Calculated properties

Task: estimate the harmonic transition-state theory on RPBE//rev-vdW-DF2 result for the reaction Mo(C6H6)2* → Mo(cyclo[CCHCHCHCHCH])(C6H6)* + H* on Si-terminated tetragonal MoSi2(112) precovered with 4.8 I per nm² (surface cell area 1.65 nm²) (remark: includes a transfer of charge that depends on the cell, and is probably overstated; the surface itself rearranges; the layer rearranges into a higher form than its reference, and a lower one may exist; only an estimate, as no saddle converged; may be too fast, as any rise to the separated fragments isn't counted).
Answer: log10 of the forward rate constant in s⁻¹ (200 °C) -21.8, log10 of the forward rate constant in s⁻¹ (300 °C) -15.9 and log10 of the forward rate constant in s⁻¹ (400 °C) -11.8

Task: estimate the LAK on r2SCAN geometries result for an O atom (bonded to 3 In and 1 Ga; 2.55 Å from the defect) at an O vacancy holding one H (charge -1; as H on metal; the missing O was bonded to 2 In and 1 Ga; nearest metals Ga at 1.9 Å, In at 2.2 Å, In at 2.3 Å, In at 3.0 Å and In at 3.6 Å) in amorphous ternary oxide containing indium and gallium in a mole ratio of 2 to 1 (remark: such values missed their lab check; a learned potential made the glass; it may ionize in a larger cell; metals trap two of the electrons, and in HSE06 such forms are almost never as stable as charge +1; includes a lasting rearrangement of the glass).
Answer: quadrupole coupling C_Q of ¹⁷O 1.49 MHz

Q: What does DFT (r2SCAN) give for an O atom (of a hydroxyl; neighbours Ga at 1.90 Å (which has 4 O), Zn at 1.98 Å (4 O), Zn at 2.46 Å (3 O); H at 0.987 Å; 0.99 Å from the defect) at interstitial H (charge -1; as a hydroxyl; nearest metals Ga at 2.4 Å, Zn at 2.5 Å, Zn at 2.6 Å, Zn at 2.6 Å and Ga at 2.7 Å) in amorphous ternary oxide containing gallium and zinc in a mole ratio of 2 to 1 (remark: such values missed their lab check; a learned potential made the glass; metals trap two of the electrons; includes a lasting rearrangement of the glass)?
A: The quadrupole coupling C_Q of ¹⁷O is -5.40 MHz and the field-gradient asymmetry η is 0.68.

Q: What does r2SCAN+rVV10 give for a superlattice of alternating (111) layers of perovskite SrZrO3 and BaZrO3 (1 and 1 cation planes in turn, stress-free, space group Pmn21, pseudocubic axes a ≤ b ≤ c) (remark: not checked against measurements; the cell is polar, so this may be a frozen ferroelectric's response)?
A: The ionic polarization from formal charges is 2.7 μC/cm².

Q: What does r2SCAN+rVV10 give for a Se vacancy with added 2 F near the interface of amorphous Al2O3 on monolayer WSe2 (interface 1, 1.6 Å deep in the monolayer WSe2) (remark: one site in one model; a metastable level in HSE06; the passivant doesn't stay bonded at the defect; includes a wider rearrangement of the stack; the same calculation in HSE06 missed its lab check)?
A: The transition level above valence band of monolayer WSe2 (-1/-2) is 1.26 eV.

Task: estimate the DD-PBE0 result for interstitial H in amorphous In-Si oxide (In:Si = 14:1) (152-atom sample no. 6, Fermi level at the conduction band minimum, against ½H2) (remark: a learned potential made the glass; not checked against measurements; includes a lasting rearrangement of the glass).
Answer: formation energy at the most stable site (charge -1, as a hydroxyl beside two trapped electrons) 0.15 eV

Task: estimate the HSE06 ΔSCF on r2SCAN+rVV10 geometries result for a Sn atom (in C4H12N2Sn; bonded to 2 N, and to 4 O of the surface) of the adsorbed product of the step O-H* + O-Sn(NMe2)3* → (O)2Sn(NMe2)2* + HNMe2 (earlier: Sn(NMe2)4 binds at O-H and loses NMe2 as HNMe2) on hydroxylated (010) surface of β-Ga2O3 with OH densities of 5.8 nm⁻² (terminal) and 5.8 nm⁻² (bridging) (at a coverage of 0.73/nm²) (remark: its lab check passed, but had no case like this; its calibration, in a metal, may not carry over; the product may have lower forms).
Answer: core-level Sn 3d5/2 binding energy (from the vacuum level of the adsorbate-free surface, calibrated to one measured line) 491.26 eV

Task: estimate the r2SCAN on HSE06 geometries result for interstitial Mn in zinc-blende SiGe (F-43m) (an ordered alloy, charge +2, spin 5/2, about Td symmetry, nucleus: Mn with 4 Si at 2.51 to 2.52 Å and 6 Ge at 2.83 Å, part of the defect and with the most spin) (remark: transition-metal guests' couplings missed their lab check; the orbital term is left out, and may be large).
Answer: isotropic ⁵⁵Mn hyperfine coupling a -47.9 MHz and axial ⁵⁵Mn hyperfine coupling b (A∥ = a + 2b) 0.00 MHz

Q: What does ωB97M-V//ωB97X-D3(BJ) give for the gas-phase protolysis MnCp2 + CH3SH → Mn(CH3S)Cp + CpH (remark: this method missed its lab check on activation energies; the saddle lies below the separated products; a ground state's spin is unsure)?
A: The activation enthalpy at 298 K (from separated reactants, sextet path) is 26.4 kJ/mol.

Q: What does PBEsol on r2SCAN+rVV10 geometries give for a free-standing (001) film of 6 cation layers cut from polar orthorhombic (Pca21) ZrO2 (polar axis c, 1×2 cell, with 2 × (OH⁻ added on the positive face and H⁺ added on the negative face), doped with 1 Al for Zr and 1 F for O per 53 Å² cell, dopants in the outermost cation layer at the polarization's negative face) (remark: not checked against measurements)?
A: The solution energy (taking up corundum and HF and giving off monoclinic ZrO2 and H2O) is -1.307 eV per Al.

Q: What does PBEsol on r2SCAN+rVV10 geometries give for the 6-cation-layer unsupported (101) slab of anatase TiO2 (space group I41/amd) (2×1 in-plane supercell, bare slab, 2 Al replacing Ti plus 1 O vacancy in a 39 Å² cell, dopants in the topmost cation layer) (remark: the same calculation in r2SCAN+rVV10 missed its lab check)?
A: The segregation energy from the film's middle (negative if favorable) is -0.083 eV per Al.

Q: What does r2SCAN + harmonic transition-state theory give for a regular silicon–oxygen bond near the interface of SiO2 on the polar faces of 4H-SiC (1.7 Å into the amorphous SiO2 from interface 1, the Si face, (0001), of 4H-SiC against SiO2, total charge 0, reaction: among the atoms of Si-O + HF, a step that breaks F-H and forms Si-F and O-H) (remark: one path at one site in one model; a more direct path may be much lower; only H's modes are counted, with one too many at the saddle; no tunnelling; not checked against measurements)?
A: The kinetic isotope effect on the forward rate, hydrogen over deuterium (at 125 °C) is 1.6 and the kinetic isotope effect on the forward rate, hydrogen over deuterium (at 400 °C) is 1.3.